First-principles data

[PBE0-D3(BJ) on r2SCAN+rVV10 geometries] a-La₂Si₂O₇, reaction La-O + HCl → La-Cl + H-O of one molecule with one La-O bond, one representative scissile bond (2.51 Å), attacked La centre bound to 7 O, leaving-group O bound to 1 Si and 2 La at 97° and 136° to the scissile bond (remark: a learned potential made the glass): calculated gap of the cell at Γ (before the molecule comes) = 6.96 eV